DFT results

| Formula | Symmetry | Functional | Result |
|---|---|---|---|
| Ba-Pd-In compound Ba₃PdIn₃ | C2/m, No. 12 | r2SCAN meta-GGA | average Bader volume of Ba 32.5 Å3; average Bader volume of Pd 29.3 Å3; average Bader volume of In 40.2 Å3 |
| Ge1 Pt1 Se4 | C2/m, No. 12 | r²SCAN+rVV10 | average Bader volume of Pt 17.3 Å3; average Bader volume of Ge 13.1 Å3; average Bader volume of Se 25.8 Å3 |
| titanium vanadium oxide (Ti₃V₅O₁₆) | Cm, No. 8 | r²SCAN+U | average Bader volume of Ti 6.9 Å3; average Bader volume of V 6.9 Å3; average Bader volume of O 13.0 Å3 |
| radium ytterbium plutonium oxide (Ra₂YbPuO₆) | Fm-3m, No. 225 | r²SCAN+U | average Bader volume of Ra 26.5 Å3; average Bader volume of Yb 11.9 Å3; average Bader volume of Pu 14.2 Å3; average Bader volume of O 14.4 Å3 |
| CsRbInBr3 | Cmmm | r²SCAN+rVV10 | average Bader volume of Cs 37.9 Å3; average Bader volume of Rb 28.9 Å3; average Bader volume of In 31.3 Å3; average Bader volume of Br 41.5 Å3 |
| C₈H₆AgN₃ | P2₁/c, No. 14 | r²SCAN+rVV10 | average Bader volume of Ag 22.3 Å3; average Bader volume of C 9.7 Å3; average Bader volume of N 13.4 Å3; average Bader volume of H 6.3 Å3 |
| chromium rhodium titanium oxide (CrRhTiO₆) | P4₂nm, No. 102 | r²SCAN+U | average Bader volume of Cr 7.0 Å3; average Bader volume of Rh 10.6 Å3; average Bader volume of Ti 6.8 Å3; average Bader volume of O 11.2 Å3 |
| Rb2CuAuH6 | I4/mmm | r2SCAN meta-GGA | average Bader volume of Rb 26.2 Å3; average Bader volume of Cu 19.1 Å3; average Bader volume of Au 26.0 Å3; average Bader volume of H 8.9 Å3 |
| C₁₂H₈CdN₈S₂ | P-1, No. 2 | r²SCAN+rVV10 | average Bader volume of Cd 15.4 Å3; average Bader volume of C 9.6 Å3; average Bader volume of N 14.8 Å3; average Bader volume of H 5.5 Å3; average Bader volume of S 29.8 Å3 |
| Na4 O12 P3 V2 | Cc, No. 9 | r²SCAN+U | average Bader volume of Na 8.6 Å3; average Bader volume of V 9.0 Å3; average Bader volume of P 2.8 Å3; average Bader volume of O 15.4 Å3 |
| YNi2Cu | R-3m | r2SCAN meta-GGA | average Bader volume of Y 15.8 Å3; average Bader volume of Ni 16.2 Å3; average Bader volume of Cu 15.6 Å3 |
| Ti2Fe2Rh2InGa | P-4m2 | r2SCAN meta-GGA | average Bader volume of Ti 9.9 Å3; average Bader volume of Fe 13.7 Å3; average Bader volume of Rh 19.3 Å3; average Bader volume of In 16.6 Å3; average Bader volume of Ga 13.2 Å3 |
| WMoSe3S | P-6m2 | r²SCAN+rVV10 | average Bader volume of W 13.6 Å3; average Bader volume of Mo 13.6 Å3; average Bader volume of Se 23.6 Å3; average Bader volume of S 21.8 Å3 |
| barium palladium silver nitride (Ba₆PdAg₂N) | P2₁/c, No. 14 | r2SCAN meta-GGA | average Bader volume of Ba 34.4 Å3; average Bader volume of Pd 40.1 Å3; average Bader volume of Ag 51.4 Å3; average Bader volume of N 21.1 Å3 |
| C2 Hf8 N3 | C2/m, No. 12 | r2SCAN meta-GGA | average Bader volume of Hf 15.6 Å3; average Bader volume of C 14.0 Å3; average Bader volume of N 12.1 Å3 |
| Zr-Ti-Ga compound Zr₂TiGa₂ | Immm, No. 71 | r2SCAN meta-GGA | average Bader volume of Zr 17.6 Å3; average Bader volume of Ti 14.5 Å3; average Bader volume of Ga 22.9 Å3 |